{"compound": "V3Co6Zn2Ga", "space_group": "Immm, orthorhombic", "method": "PET-OMat-S (machine-learned potential)", "V/N [Å³ per atom]": 11.8}
{"compound": "TiCu2", "space_group": "Cmcm, orthorhombic", "method": "r2SCAN meta-GGA", "V/N [Å³ per atom]": 13.1}